Calculated properties

formula & space group & case & method & E$_{surf}$ [J/m2] \\
\hline
tetragonal CsRb$_2$TlAt$_4$ & No. 123 & (103) facet & r2SCAN+rVV10 & 0.23 \\